formula	space group	functional	remark	energy of mixing from Sn3ZnO4 and Ge3ZnO4 in the Pmm2 structure [meV/atom]
orthorhombic SnGe2ZnO4	Pmm2	rVV10	doubtful: the cell and its end members may not have kept one structure	13.84